When a (0 0 1)-oriented NaLuO2 surface (I41/amd) (film 5.0 angstroms in thickness) is calculated with PBE, the ionization potential is 4.58 eV.
When V_P⁰ in marcasite-type FeP2 (Pnnm) (24-atom simulation cell, P-rich chemical potentials) is calculated with LDA (remark: doubtful: it includes the strain energy of another functional's geometry), the energy of formation is 3.81 eV.
We ran r2SCAN+D3(BJ) on TaWS2Se2 (P3m1) and found that its unit-cell edge length a is 3.310 angstrom and its length of lattice vector c is 12.64 angstrom.
We ran rev-vdW-DF2 on P_Se in HfReS2Se2 (P-6m2) (biaxially strained by +2.4% in the ordered crystal's own (0001) plane, 1 out of 8) and found that its unit-cell edge length a is 3.525 angstrom, its length of lattice vector c is 12.07 angstrom, its mean dopant–neighbour distance over the 3 closest atoms is 2.530 angstrom and its relative change in volume per atom is -1.560 %.
We ran PBEsol on a (11-20)-oriented anti-NiAs-type NbN surface (film 5.9 angstroms in thickness) and found that its specific surface energy is 2.90 J m-2.
We ran r2SCAN on Mg2Zn2SnSiO8 (Imm2) and found that its V/N is 10.5 Å3/atom.
We ran PBE on a (11-20)-oriented alpha-Zr surface (film 8.1 angstroms in thickness) and found that its workfunction is 3.11 eV. Experiment gives Zr (P63/mmc) a work function of 4 eV (polycrystal, preferred literature value).
We ran rigid-ion Morse (force field) on Ba2ZrTiO6 (Fm-3m) and found that its Debye temperature from elastic constants is 527.1 K.